Simulation summary

V₂Mn₃CoSi₂ (space group #160)
functional: GGA-PBEsol
remark: without LO-TO splitting
top zone-centre optical mode: 383 cm-1

Ba₂Ga₂O₅ (space group #74)
functional: mTASK
average electron effective mass: 0.26 m₀

MnIr₂ (space group #12)
functional: r2SCAN+rVV10
remark: not the ground state; doubtful: it includes the strain energy of another functional's geometry
enthalpy of formation: 0.01 eV per atom

Ca₃Ni₂O₆ (space group #167)
functional: GGA-PBEsol
largest single-site spin moment (m_max): 1.479 Bohr magnetons